{"compound": "MoZn", "space_group": "Amm2", "method": "r2SCAN+rVV10", "density [g/cm³]": 9.02, "energy above competing phases [meV/atom]": 111, "cohesive energy [eV/atom]": 3.79, "states at Fermi level [per eV per atom]": 0.38}
{"compound": "Co5Ga3", "space_group": "Cmmm", "method": "DFT-r2SCAN", "density [g/cm³]": 9.03, "energy above competing phases [meV/atom]": 4, "cohesive energy [eV/atom]": 4.16, "states at Fermi level [per eV per atom]": 0.27}
{"compound": "Rb2GeCl4", "space_group": "Pnma", "system": "no spin", "method": "r2SCAN+rVV10", "density [g/cm³]": 3.04, "cohesive energy [eV/atom]": 3.33}
{"compound": "vanadium monosulfide", "space_group": "Imm2", "method": "DFT-r2SCAN", "density [g/cm³]": 3.95, "cohesive energy [eV/atom]": 4.76, "measured": "VS (phase not stated): density = 4.89 g/cm³ (specific gravity)"}
{"compound": "Mg3CdB16", "space_group": "Pm", "method": "r2SCAN+rVV10", "density [g/cm³]": 3.29, "energy above competing phases [meV/atom]": 77, "cohesive energy [eV/atom]": 5.46}
{"compound": "Er3Pt", "space_group": "Pnma", "method": "DFT-r2SCAN", "density [g/cm³]": 10.95, "states at Fermi level [per eV per atom]": 0.93}
{"compound": "NaYBr4", "space_group": "P2/c", "method": "DFT-r2SCAN", "density [g/cm³]": 3.67, "energy above competing phases [meV/atom]": 13, "cohesive energy [eV/atom]": 3.78}
{"compound": "K2Cu2HfTe4", "space_group": "P42/mcm", "method": "DFT-r2SCAN", "density [g/cm³]": 5.38, "energy above competing phases [meV/atom]": 2, "cohesive energy [eV/atom]": 3.62}
{"compound": "CsBa3Nb4O13", "space_group": "P4/mmm", "method": "DFT-r2SCAN", "density [g/cm³]": 5.83, "energy above competing phases [meV/atom]": -7, "cohesive energy [eV/atom]": 6.38, "states at Fermi level [per eV per atom]": 0.14}
{"compound": "TaCu3Po4", "space_group": "P-43m", "method": "DFT-r2SCAN", "density [g/cm³]": 8.85, "energy above competing phases [meV/atom]": -18, "cohesive energy [eV/atom]": 3.61}
{"compound": "Mg2TeS", "space_group": "Pnma", "method": "DFT-r2SCAN", "density [g/cm³]": 3.14, "energy above competing phases [meV/atom]": 82, "cohesive energy [eV/atom]": 3.45}
{"compound": "Hf3Os4Sn", "space_group": "Im-3m", "method": "DFT-r2SCAN", "density [g/cm³]": 17.39, "energy above competing phases [meV/atom]": 34, "cohesive energy [eV/atom]": 7.40, "states at Fermi level [per eV per atom]": 0.05}
{"compound": "Na2Li7Mg3Au6In3Sn3", "space_group": "P3m1", "method": "r2SCAN+rVV10", "density [g/cm³]": 7.91, "energy above competing phases [meV/atom]": 22, "cohesive energy [eV/atom]": 2.98, "states at Fermi level [per eV per atom]": 0.23}
{"compound": "KCu3WS4", "space_group": "P21", "method": "r2SCANh", "density [g/cm³]": 4.27}
{"compound": "Ti2InN", "space_group": "R-3m", "method": "DFT-r2SCAN", "density [g/cm³]": 6.47, "energy above competing phases [meV/atom]": 31, "cohesive energy [eV/atom]": 5.32, "states at Fermi level [per eV per atom]": 0.54, "measured": "Ti2InN (hexagonal, P63/mmc): density = 6.54 g/cm³ (X-ray density)"}
{"compound": "germanium monosulfide", "space_group": "Pmc21", "method": "DFT-r2SCAN", "density [g/cm³]": 3.79, "energy above competing phases [meV/atom]": 74, "cohesive energy [eV/atom]": 3.64, "measured": "GeS (Pnma): cohesive energy = 715 kJ/mol (heats of formation); GeS (amorphous): density = 3.31 g/cm³ (red-brown form, specific gravity)"}
{"compound": "Sr2LaAl3Sn2O12", "space_group": "I41/acd", "method": "r2SCAN+rVV10", "density [g/cm³]": 5.36, "energy above competing phases [meV/atom]": 20, "cohesive energy [eV/atom]": 6.05}
{"compound": "TlY3F10", "space_group": "Fm-3m", "method": "DFT-r2SCAN", "density [g/cm³]": 5.62, "energy above competing phases [meV/atom]": -15, "cohesive energy [eV/atom]": 5.79}
{"compound": "SrCa2SbI3", "space_group": "P4/mmm", "method": "DFT-r2SCAN", "density [g/cm³]": 4.08, "energy above competing phases [meV/atom]": 33, "cohesive energy [eV/atom]": 3.43}
{"compound": "LiYSnWO6", "space_group": "P21", "method": "DFT-r2SCAN", "density [g/cm³]": 6.31, "energy above competing phases [meV/atom]": 104, "cohesive energy [eV/atom]": 5.92}
{"compound": "Li2Zn3S4", "space_group": "P-42m", "method": "DFT-r2SCAN", "density [g/cm³]": 3.43, "energy above competing phases [meV/atom]": 70, "cohesive energy [eV/atom]": 3.24}
{"compound": "Cs2Ta2Te3Se3", "space_group": "P3m1", "method": "r2SCAN+rVV10", "density [g/cm³]": 6.18, "energy above competing phases [meV/atom]": 35, "cohesive energy [eV/atom]": 4.32, "states at Fermi level [per eV per atom]": 0.24}
{"compound": "CaGe2As2", "space_group": "R-3m", "method": "r2SCAN+rVV10", "density [g/cm³]": 5.02, "energy above competing phases [meV/atom]": 93, "cohesive energy [eV/atom]": 3.78, "states at Fermi level [per eV per atom]": 0.04}
{"compound": "L12 trititanium aluminide", "method": "DFT-r2SCAN", "density [g/cm³]": 4.27, "states at Fermi level [per eV per atom]": 0.95, "measured": "Ti3Al (P63/mmc): density = 4.2 g/cm³"}
{"compound": "V12O13", "space_group": "R-3", "method": "DFT-r2SCAN", "density [g/cm³]": 5.34, "energy above competing phases [meV/atom]": 21, "cohesive energy [eV/atom]": 6.05}
{"compound": "indium sulfide", "space_group": "Cmc21", "method": "r2SCAN+rVV10", "density [g/cm³]": 4.54, "energy above competing phases [meV/atom]": 20, "cohesive energy [eV/atom]": 3.66, "measured": "In2S3 (I41/amd): cohesive energy = 3.45 eV per atom (heats of formation); In2S3 (β, I41/amd): density = 4.61 g/cm³"}
{"compound": "ScGa3O6", "space_group": "Cm", "method": "DFT-r2SCAN", "density [g/cm³]": 5.22, "cohesive energy [eV/atom]": 5.47}
{"compound": "Zn6Ti13O32", "space_group": "P2/m", "method": "DFT-HSE06", "density [g/cm³]": 4.54, "energy above competing phases [meV/atom]": 78}
{"compound": "Ru11TcO47Br", "space_group": "P1", "method": "optB86b-vdW", "density [g/cm³]": 3.51, "energy above competing phases [meV/atom]": 28}
{"compound": "Gd3TiO6", "space_group": "Ia-3", "method": "DFT-r2SCAN", "density [g/cm³]": 7.08, "energy above competing phases [meV/atom]": 96, "cohesive energy [eV/atom]": 6.89}
{"compound": "Ba3MgAs2F2", "space_group": "P-1", "method": "DFT-r2SCAN", "density [g/cm³]": 4.87, "energy above competing phases [meV/atom]": 65, "cohesive energy [eV/atom]": 4.21}
{"compound": "BeNiF6", "space_group": "R-3", "method": "r2SCAN+rVV10", "density [g/cm³]": 4.19, "energy above competing phases [meV/atom]": 52, "cohesive energy [eV/atom]": 4.04}